Calculated properties

Task: estimate the r2SCAN+rVV10 result for HfCl4 adsorbed on a full inhibitor layer of (dimethylamino)trimethylsilane (bound by SiMe3(NMe2) + H* → SiC3H9* + C2H7N; 2.8 per nm²), less one molecule per cell, on a-SiO2 (4.1 OH/nm²) (1.45 nm² cell) (remark: not checked against measurements; one patch of a glass that a learned potential made; the slab has a lower form).
Answer: ΔE_ads for the molecularly adsorbed state (negative = stable) -0.91 eV